Computed values

Co2Sm2Cl [R-3m, No. 166] by r²SCAN (remark: 4f moments left out; the magnetic order is undecided) → magnetic moment per atom 0.00 μB/atom